First-principles data

Formula & Space group & System & Method & H...O separation between the hydrogen of the defect and the closest acceptor it points towards [Å] & Nitrogen–hydrogen bond distance in the defect center [Å] \\
\hline
rutile germanium oxide & No. 136 & H_i-N_O associate, Cs-symmetric defect, net charge 0 & PBEsol at r²SCAN's lattice & 1.919 & 1.037 \\